Computed values

DFT-HSE06 run on Cs₂PdBr₆ (cesium palladium bromide) [I4/mmm] finished: computed lowest direct bandgap = 1.29 eV
DFT-HSE06 run on MnTe (manganese telluride) [P4/nmm] finished: computed lowest direct bandgap = 3.02 eV, density ρ = 4.51 g/cm^3 [observed: MnTe (NiAs type, P63/mmc): smallest direct gap = 1.3 eV (approximate); MnTe (hexagonal, P63/mmc): density = 6.2 g/cm³]
r2SCAN+U run on Rb₂CoCl₂F₄ [I4/mmm] finished: computed lowest direct bandgap = 1.64 eV
DFT-HSE06 run on ordered AuI₀.₅Cl₀.₅ [I4₁md] finished: computed lowest direct bandgap = 2.68 eV
r2SCAN+U run on Cs₃MnBr₅ (cesium manganese bromide) [I4/mcm] finished: computed lowest direct bandgap = 4.27 eV
DFT-r2SCAN run on RbMg₈Se₈Br [Pmc2₁] finished: computed lowest direct bandgap = 3.36 eV
DFT-PBE run on NaMgP (sodium magnesium phosphide) [P4/nmm] finished: computed lowest direct bandgap = 1.58 eV
r2SCAN+U run on CrOCl [Pmmn] finished: computed lowest direct bandgap = 2.05 eV [observed: band gap = 2.8 eV (bulk)]
DFT-HSE06 run on Ba₂PtOsN₂ (barium platinum osmium nitride) [P3̄m1] finished: computed lowest direct bandgap = 1.80 eV
DFT-HSE06 run on TlAgMg2F6 [Fm-3m] finished: computed lowest direct bandgap = 5.13 eV
DFT-HSE06 run on Mn₂TlAsTe [Cmcm] finished: computed lowest direct bandgap = 1.41 eV
r2SCANh run on LiInO2 [I41/amd] finished: computed lowest direct bandgap = 4.10 eV, density ρ = 5.91 g/cm^3, E_hull (compound itself excluded from the hull) = -43 meV per atom
DFT-HSE06 run on CuFeBr₄ (copper iron bromide) [P4̄2c] finished: computed lowest direct bandgap = 2.51 eV, density ρ = 3.38 g/cm^3
DFT-r2SCAN run on TlSrF₃ (thallium strontium fluoride) [P2₁/m] finished: computed lowest direct bandgap = 4.39 eV
DFT-HSE06 run on KLiMgAs₂ (potassium lithium magnesium arsenide) [I4̄m2] finished: computed lowest direct bandgap = 0.46 eV
r2SCAN+U+rVV10 run on Cs₃Mn₂F₉ (cesium manganese fluoride) [C2] finished: computed lowest direct bandgap = 1.72 eV
DFT-HSE06 run on BaO₂ (barium oxide) [Cmcm] finished: computed lowest direct bandgap = 4.35 eV
DFT-HSE06 run on 4H-AgI [P6₃mc] finished: computed lowest direct bandgap = 2.57 eV [observed: AgI (wurtzite, P63mc): band gap = 2.8 eV (300 K)]
DFT-r2SCAN run on ReO(PO₄) [C2/c] finished: computed lowest direct bandgap = 0.58 eV
DFT-HSE06 run on Cu3BS3 [R3c] finished: computed lowest direct bandgap = 2.17 eV, density ρ = 4.11 g/cm^3, E_hull (compound itself excluded from the hull) = 47 meV per atom
DFT-HSE06 run on Cs₂LiAlF₆ (cesium lithium aluminum fluoride) [P3̄m1] finished: computed lowest direct bandgap = 9.12 eV, density ρ = 4.02 g/cm^3, E_hull (compound itself excluded from the hull) = -14 meV per atom
DFT-HSE06 run on Mg₂ScCr₃S₈ (magnesium scandium chromium sulfide) [R3̄m] finished: computed lowest direct bandgap = 2.89 eV
r2SCAN+U run on NaV4O8 [Cm] finished: computed lowest direct bandgap = 0.53 eV
DFT-r2SCAN run on NiFeO(PO₄) [Pnma] finished: computed lowest direct bandgap = 1.48 eV
DFT-HSE06 run on hexagonal antiperovskite Ba₃SbN [P6₃/mmc] finished: computed lowest direct bandgap = 1.43 eV
DFT-PBE run on CsMnCl₃ (cesium manganese chloride) [R3̄m] finished: computed lowest direct bandgap = 2.29 eV
DFT-HSE06 run on LuAgTe₂ (lutetium silver telluride) [P3m1] finished: computed lowest direct bandgap = 2.50 eV
DFT-r2SCAN run on NaCaAgC₄ (sodium calcium silver carbide) [R3m] finished: computed lowest direct bandgap = 2.99 eV
DFT-HSE06 run on Tl₂HfSe₃ (thallium hafnium selenide) [P2₁/m] finished: computed lowest direct bandgap = 1.09 eV
HSEsol run on LuCuS₂ (lutetium copper sulfide) [P6₃mc] finished: computed lowest direct bandgap = 3.13 eV, density ρ = 6.54 g/cm^3, E_hull (compound itself excluded from the hull) = -15 meV per atom
HSEsol run on Sr₂ZnO₂Br₂ [I4/mmm] finished: computed lowest direct bandgap = 4.71 eV, density ρ = 5.28 g/cm^3, E_hull (compound itself excluded from the hull) = 14 meV per atom
DFT-HSE06 run on RbLu(SO4)2 [P-3m1] finished: computed lowest direct bandgap = 7.46 eV